Compound, Space group, Case, Method, Remark, Result, lab value
Sc5Ag4Zn, "P4/mmm, no. 123", "(110) surface plane, 4.8 Å thick layer", r²SCAN+D3(BJ), doubtful: it includes the strain energy of another functional's geometry, surface energy per unit area 1.53 J/m^2, -
In3Ga3S8, "Imm2, no. 44", "neutral In vacancy (V_In) (6-fold site), 28-atom host supercell, chemical potentials taken from the elemental phases", optPBE-vdW, doubtful: it includes the strain energy of another functional's geometry, E_form 0.05 eV, -
BaLa8Ir4, C2/m, -, TM, -, theoretical bandgap energy 0.00 eV, -
HfTi5AlC3, "R3m, no. 160", "neutral Ti self-interstitial (Ti_i), 40-atom host supercell, chemical potentials taken from the elemental phases", r²SCAN+SOC, -, E_form 4.10 eV, -
Li2BaAs2, "I4/mmm, no. 139", "(100) surface plane, 6.7 Å thick layer", PET-MAD-S 1.6 (machine-learned potential), -, surface energy per unit area 0.96 J/m^2, -
La2Ni3P4, "P-4m2, no. 115", "Co dopant on a Ni site (Co_Ni) (site 3 of 3), 1 out of 12", r2SCAN meta-GGA, -, density of states within about 0.4 eV of the Fermi energy 0.431 states/eV per atom, -
Sc4Pt3Ag, "R-3m, no. 166", "W dopant on a Sc site (W_Sc) (8-fold site), 1 out of 16", r2SCAN meta-GGA, -, density of states within about 0.4 eV of the Fermi energy 0.655 states/eV per atom, -
Mg5Rh6Bi, -, "slab model of the (010) surface, approximately 13 Å thick, {110} in cubic notation, with cadmium replacing the outermost magnesium", MGGAC, doubtful, density of states within about 0.2 eV of the Fermi energy 0.426 states/eV per atom, -
Sc3MnAl3Si2, "P31m, no. 157", "Ge dopant on a Si site (Ge_Si), 1 out of 6", r2SCAN meta-GGA, not the ground state, net μ_spin per cell 5.347 Bohr magnetons, -
AgCl (silver(I) chloride), "P4_2/mnm, no. 136", "(100) surface plane, 3.5 Å thick layer", HSE06 hybrid DFT, -, electron affinity (EA) 3.04 eV, AgCl (Fm-3m): electron affinity = 3 eV
Sc4Ir3Ag, "R-3m, no. 166", "neutral Sc vacancy (V_Sc) (next to 3 Ag, 5 Ir and 6 Sc), 32-atom host supercell, chemical potentials taken from the elemental phases", r²SCAN+SOC, doubtful: it includes the strain energy of another functional's geometry, E_form 3.30 eV, -
Cu4Co2SiGeO10, "Cm, no. 8", -, MS-PBEl, -, net magnetization 0.49 μ_B/atom, -
Y6Ge2SbSe3, "P-1, no. 2", "I dopant on a Se site (I_Se) (site 2 of 2), 1 out of 12", HSE06 hybrid DFT, -, density of states within about 0.4 eV of the Fermi energy 0.204 states/eV per atom, -
Zr2TaMoC4, P1, "neutral Ta-on-Mo antisite, 32-atom cell", r2SCAN meta-GGA, -, mean radial shift ⟨Δr⟩ of the defect's first neighbours (negative if inward) -0.010 Å; maximum host-atom displacement 0.061 Å, -
TiNi4P2, "P4_2/mnm, no. 136", "(001) surface plane, 5.3 Å thick layer", r²SCAN+rVV10, -, workfunction 4.70 eV, -
Fe3Al2Si3, "P-1, no. 2", "Ta dopant on a Fe site (Ta_Fe) (12-fold site), 1 out of 12", r2SCAN meta-GGA, doubtful, cell length a 4.657 Å; cell length b 6.349 Å; cell parameter along the c axis 7.538 Å; average distance from the dopant site to its 12 nearest neighbors 2.655 Å; per-atom volume change ΔV/V_0 4.576 %, -